| Compound | Space group | Functional | Result |
|---|---|---|---|
| monoclinic Ca2GaVO6 | P21/c | DFT (r2SCAN) | electron mass (along b) 2.6 m_e; electron mass (at 17° from c) 3.1 m_e; electron mass (at 17° from the normal to the bc plane) 3.4 m_e |
| tetragonal Fr2IF | P4/nmm | r2SCAN+rVV10 | electron mass (in the ab plane) 0.32 m_e; electron mass (along c) 0.40 m_e |
| CuRuTaO6 | P42nm | DFT (r2SCAN) | electron mass (in the ab plane) 2.5 m_e; electron mass (along c) 3.7 m_e |
| MgCuP | P63mc | DFT (r2SCAN) | electron mass (in the ab plane) 0.45 m_e; electron mass (along c) 0.25 m_e |
| AlGeSe3 | P-31m | r2SCAN+rVV10 | electron mass (in the ab plane) 0.14 m_e; electron mass (along c) 0.38 m_e |
| orthorhombic RbSnF3 | Pmmn | r2SCAN+rVV10 | electron mass (along a) 0.51 m_e; electron mass (along b) 0.67 m_e; electron mass (along c) 20 m_e |
| triclinic CdSb2H4F16 | P-1 | r2SCAN+rVV10 | electron mass (at 5° from the normal to the bc plane) 0.73 m_e; electron mass (at 5° from [011]) 0.76 m_e; electron mass (at 23° from [01−1]) 0.85 m_e |
| orthorhombic ScVO2Br2 | Pmm2 | r2SCAN+U+rVV10 | electron mass (along a) 2.4 m_e; electron mass (along b) 2.6 m_e |